Computed values

At the r2SCAN+rVV10 level, Rb2CuTaTe4 (No. 70) shows a first-neighbor distance r(Cu–Te) of 2.60 Å, a first-neighbor distance r(Ta–Te) of 2.62 Å and a first-neighbor distance r(Rb–Te) of 3.71 Å.